O3-type sodium chromite, neutral V_Na defect, 28-atom cell; r2SCAN (remark: not the ground state); average outward movement of the atoms coordinating the defect site 0.052 angstrom; largest host-atom relaxation distance 0.085 angstrom
trigonal CaZn2As2 (P-3m1), (11-20)-oriented surface, 8.4 Å film; PBE+D3; IP 4.23 eV